r²SCAN+U gives InSnMoO6 in P42nm a mn* parallel to the (001) plane of 1.6 m0 and an effective electron mass in the c direction of 26 m0.
r²SCAN+U+rVV10 gives Br8 Cs1 Ge2 V1 in P-3 an effective electron mass in the c direction of 37 m0.
r²SCAN+rVV10 predicts that Li1 Pa1 Se4 Y1 in Imma has an electron effective mass along the a axis of 0.96 m0, an effective electron mass in the c direction of 1.2 m0 and an effective mass of electrons along the crystallographic b axis of 1.5 m0.
DFT (r2SCAN) predicts that As2 Ca1 K2 O7 in P2_1/c has an effective electron mass along c* of 0.52 m0, an effective mass of electrons along the crystallographic b axis of 0.53 m0 and an electron effective mass along the a axis of 0.54 m0.
DFT (r2SCAN) gives Al2 Ga1 In1 S6 in C2/c a conduction-band effective mass at 7° from the a axis of 0.29 m0, an electron effective mass at 7° from c* of 0.43 m0 and an effective mass of electrons along the crystallographic b axis of 0.45 m0.
r²SCAN+rVV10 predicts that Re2O7 (perrhenic anhydride) in P2_12_12_1 has an electron effective mass along the a axis of 2.3 m0 and an effective mass of electrons along the crystallographic b axis of 24 m0.
DFT (r2SCAN) gives F8 Hg1 Li2 Tl1 in I-4m2 a mn* parallel to the (001) plane of 8.9 m0.
r²SCAN+rVV10 predicts that F1 O3 Sb1 Se1 in P2_1/m has an effective mass of electrons along the crystallographic b axis of 0.60 m0, an electron effective mass at 5° from c* of 0.77 m0 and a conduction-band effective mass at 5° from the a axis of 2.9 m0.
r²SCAN+rVV10 gives Cl8 Hf1 K1 Na2 in P2/m an electron effective mass along the a axis of 0.12 m0.
r²SCAN+rVV10 predicts that C4H8N2O6U in C2/c has an effective electron mass in the c direction of 12 m0.
r²SCAN+rVV10 predicts that C14H16 in P-1 has an electron effective mass at 10° from the normal to the ac plane of 3.8 m0, an electron effective mass in a direction tilted 4 degrees from the c axis of 4.3 m0 and an electron eff. mass (5° off the (100) normal) of 17 m0.
r²SCAN+rVV10 gives C10H4Cl6N2 in C2/c an electron effective mass in a direction tilted 6 degrees from the c axis of 4.8 m0, an electron eff. mass (6° off the (100) normal) of 21 m0 and an effective mass of electrons along the crystallographic b axis of 22 m0.
r²SCAN+rVV10 gives Au2 S3 Si1 in Cmc2_1 an electron effective mass along the a axis of 0.30 m0, an effective mass of electrons along the crystallographic b axis of 0.44 m0 and an effective electron mass in the c direction of 1.4 m0.
r²SCAN+rVV10 predicts that K2 Sn1 Sr1 Te4 in I-42m has a mn* parallel to the (001) plane of 0.43 m0 and an effective electron mass in the c direction of 0.38 m0.
r²SCAN+U gives F6 Ni1 Sn1 in C2/m an effective mass of electrons along the crystallographic b axis of 0.56 m0 and a me* perpendicular to that axis of 0.62 m0.
DFT (r2SCAN) gives K4Y3BiO8 in R-3m a mn* parallel to the (001) plane of 1.6 m0 and an effective electron mass in the c direction of 1.5 m0.
DFT (r2SCAN) predicts that Cu2HgSiSe2S2 in Fmm2 has an effective mass of electrons along the crystallographic b axis of 0.13 m0, an electron effective mass along the a axis of 0.19 m0 and an effective electron mass in the c direction of 0.20 m0.
r²SCAN+rVV10 gives BaSb2Se4 in P21/c an electron effective mass in a direction tilted 12 degrees from the c axis of 0.30 m0, an electron eff. mass (12° off the (100) normal) of 1.1 m0 and an effective mass of electrons along the crystallographic b axis of 2.7 m0.
r²SCAN+rVV10 predicts that C7H9AuN4S2 in P-1 has an effective electron mass along a direction 4° from [010] of 0.72 m0, a conduction-band effective mass at 5° from the a axis of 10 m0 and an electron effective mass at 3° from c* of 29 m0.
r²SCAN+rVV10 gives Rb2 S6 Ta1 U1 in R-3m a mn* parallel to the (001) plane of 4.8 m0.
r²SCAN+rVV10 gives C26H22N4O10Zn2 in P-1 an electron effective mass along a direction 4° from [110] of 5.2 m0, an electron effective mass at 12° from c* of 22 m0 and an electron effective mass along a direction 11° from [1−10] of 23 m0.
DFT (r2SCAN) gives Er1 N2 Pa1 Se1 in I4mm a mn* parallel to the (001) plane of 1.3 m0 and an effective electron mass in the c direction of 3.0 m0.
r²SCAN+rVV10 predicts that Cs2PtCl3F in Amm2 has an effective mass of electrons along the crystallographic b axis of 0.68 m0, an effective electron mass in the c direction of 1.1 m0 and an electron effective mass along the a axis of 20 m0.
r²SCAN+rVV10 gives Cs1 H2 Pt1 Rb1 in R3m a mn* parallel to the (001) plane of 0.85 m0 and an effective electron mass in the c direction of 0.60 m0.